Computed values

Task: estimate the r2SCAN result for Ba2Sr3Pd [Immm, no. 71] (biaxially strained by -2.4% in the (001) plane).
Answer: length of lattice vector a 4.394 Å, b lattice parameter 5.901 Å, unit-cell parameter c 22.92 Å, crystal density 3.598 g cm⁻³, mean nearest-neighbour (NN) spacing 3.456 Å and shortest Ba nearest-neighbour distance 4.383 Å